DFT results

Task: estimate the PBEsol result for a neutral Pd vacancy in Bi2Pd (Fm-3m) (24-atom cell).
Answer: electronic DOS in a window of about ±0.4 eV centered on the Fermi energy 0.403 states/eV per atom